[transition-state theory on rev-vdW-DF2//r2SCAN+rVV10] Si(100)-(2×1) surface with one NH2 and one H per dimer (all NH2 on the same side of the dimer row), etch step (*Si)2(*SiH)Si(NH2) + HCl(g) → (*Si)2SiCl(NH2) + *SiH2 (HCl breaking the Si-Si dimer bond), A_cell = 1.18 nm² (remark: r2SCAN+rVV10 missed its lab check on barriers; a higher saddle may lie on the way; a proton is already shared or passed in the adsorbed state): log10 of the rate constant of crossing the barrier in s⁻¹ (from the adsorbed state, 25 °C) = -7.7, log10 of the rate constant of crossing the barrier in s⁻¹ (from the adsorbed state, 250 °C) = 1.5, log10 of the rate constant of crossing the barrier in s⁻¹ (from the adsorbed state, 600 °C) = 6.5
[harmonic transition-state theory on rev-vdW-DF2] the reaction Ni(CH2CHCH2)(Cp)* → Ni(CH2CHCH2)* + (Cp)* on Ni/Si-terminated NiSi(111) precovered with 1.7 CH2CHCH2 per nm², 1.16 nm² cell (remark: this method missed its lab check on clean surfaces' barriers; no saddle, and the path may rise further; may be too fast, as any rise to the separated fragments isn't counted): log10 of the forward rate constant in s⁻¹ (200 °C) = 8.6, log10 of the forward rate constant in s⁻¹ (300 °C) = 9.2, log10 of the forward rate constant in s⁻¹ (400 °C) = 9.5, log10 of the reaction probability per collision from the gas (300 °C, if the layer doesn't block it) = 0.0
[HSE06 (relaxed in HSE06)] an O vacancy holding one H in amorphous In-W oxide (In:W = 14:1) (remark: a learned potential made the glass; not checked against measurements; the RPA puts such levels lower in energy; single trapped electrons weren't searched, and may be lower in hybrids; some of its traps are shallow in r2SCAN, and may ionise in a larger cell; leaves out sites that trap nothing; at some sites another trap is over 1 eV lower): standard deviation over sites of the transition level (+1/-1) = 0.31 eV, standard deviation over sites of the transition level (+1/-1, after any downhill hop at each charge) = 0.24 eV
[harmonic transition-state theory on optB88-vdW//rev-vdW-DF2] dissociation of TiF4* into TiF3* and F* on the Si-terminated C54 TiSi2(111) surface precovered with 17.6 H atoms/nm², slab cell with a surface area of 1.36 nm² (remark: the same calculation in rev-vdW-DF2 missed its lab check on clean surfaces' barriers; the surface itself rearranges; the layer has a lower arrangement that the search missed; the layer rearranges into a higher form than its reference, and a lower one may exist; the search may have missed a lower arrangement of the layer; may include a further rebuilding of the surface; may be too fast, as any rise to the separated fragments isn't counted): log10 of the forward rate constant in s⁻¹ (200 °C) = 1.4, log10 of the forward rate constant in s⁻¹ (300 °C) = 3.1, log10 of the forward rate constant in s⁻¹ (400 °C) = 4.3
[HISS] wurtzite ZnO, V_O–Na_Zn complex, spin magnetic moments of 0 and 1 μB in charge states +1 and 0, respectively (remark: one charge is never the lowest (negative U)): mass-weighted displacement ΔQ between the charge states (+1/0) = 6.10 amu^½ Å, largest displacement of an atom between the charge states (+1/0) = 0.43 Å
[r2SCAN ΔSCF on HSE06 geometries] amorphous Al2O3 on amorphous In3GaZn2O8, Ga atom (bonded to 4 O at 1.85 to 1.92 Å; 4.8 Å from the defect's centre; 1.2 Å into the amorphous In3GaZn2O8 from the interface) at an O vacancy with added H (charge +3; 1.2 Å into the amorphous In3GaZn2O8 from the interface) in a stack (remark: atoms' shifts narrowly missed their lab check; one small model of the interface; includes a wider rearrangement of the stack; atoms move off their sites; the passivant doesn't stay bonded at the defect): core-level Ga 2p binding-energy shift (relative to the same atom without the defect) = 0.27 eV
[LAK on r2SCAN geometries] amorphous GaZnO_x (Ga/Zn = 1/2), O atom (bonded to 1 Ga and 3 Zn; 2.99 Å from the defect) at interstitial H (charge +1; as a hydroxyl; nearest metals Ga at 2.4 Å, Zn at 2.5 Å, Zn at 2.6 Å, Zn at 2.8 Å and Ga at 2.9 Å) (remark: such values missed their lab check; a learned potential made the glass; includes a lasting rearrangement of the glass): quadrupole coupling C_Q of ¹⁷O = -2.09 MHz
[HSE06] α-Al2O3 [R-3c], F_O–C_Al complex, charge +1, spin 1/2, about C1 symmetry, nucleus: Al with 6 O at 1.77 to 2.15 Å, 3.12 Å from the atom with the most spin (remark: the isotropic part lacks core polarization): principal ²⁷Al hyperfine value (smallest in size) = 13.5 MHz, principal ²⁷Al hyperfine value (middle in size) = 13.8 MHz, principal ²⁷Al hyperfine value (largest in size) = 18.0 MHz